Compound, System, Functional, Remark, "Change in ionization potential relative to the bare film (from the bulk VBM, averaged over both surfaces) [eV]"
polar o-phase (Pca21) Hf0.5Zr0.5O2 (011) film with 8 layers of metal ions and vacuum on both sides, "polar axis c, Hf and Zr in alternate planes, with 2 × (OH⁻ added on the positive face and H⁺ added on the negative face) per 37 Å² cell", r2SCAN+rVV10, not checked against measurements; the bare film is only metastable; it may have no barrier to the lower form; sensitive to the arrangement of H; only metastable, -0.57
polar o-phase (Pca21) HfO2 (011) film with 8 layers of metal ions and vacuum on both sides, "polar axis c, with 1 × (OH⁻ added on the positive face and H⁺ added on the negative face) per 37 Å² cell", HSE06 on r2SCAN+rVV10 geometries, not checked against measurements; the bare film is only metastable; sensitive to the arrangement of H, 0.54
polar o-phase (Pca21) ZrO2 (101) film with 8 layers of metal ions and vacuum on both sides, "polar axis c, with 1 × (O²⁻ added on the positive face and O²⁻ taken off on the negative face) per 37 Å² cell", one-shot HSE06 on r2SCAN+rVV10 orbitals and geometries, not checked against measurements; the bare film is only metastable, -0.64